FeCo3S4 [#121] by rVV10 -> incompressibility 50 GPa
ScPdSn [#186] by PET-MAD-S 1.6 (machine-learned potential) -> incompressibility 87 GPa
NbPt [#123] by GGA-PBEsol -> incompressibility 257 GPa
SrLa2ZrO6 [R-3] by GGA-PBEsol -> incompressibility 95 GPa
CdZn3S2Te2 [#160] by PET-OMat-S (machine-learned potential) -> incompressibility 47 GPa
Zn5SeTe4 [#44] by GGA-PBEsol -> incompressibility 53 GPa
HfNb2Mo5 [#139] by PET-OMAD-S (machine-learned potential) -> incompressibility 202 GPa
Cd2Zn3Te5 [#160] by PET-OMAD-S (machine-learned potential) -> incompressibility 44 GPa
CaCu4Cd [F-43m] by MACE-MPA-0 (machine-learned potential) -> incompressibility 77 GPa
GaAlAsSb [#25] by PET-OMAD-S (machine-learned potential) -> incompressibility 56 GPa
Nb2V2Au3 [#156] by PET-OMat-S (machine-learned potential) (remark: not the ground state) -> incompressibility 154 GPa
BaAgZn2 [#166] by PET-OMAD-S (machine-learned potential) -> incompressibility 41 GPa